With VASP (PBEsol with hybrid band edges), we obtain for 4H-SiC:Al ([Al] = 10^18.4 cm⁻³, growth temperature 2200 °C, anion share 1) a log10 p (cm^-3) of 16.15, an acceptor energy level of 0.354 eV, a common logarithm of the compensating charge per cubic centimetre of 15.15 and a supersaturation expressed as a chemical potential difference of -1.52 eV.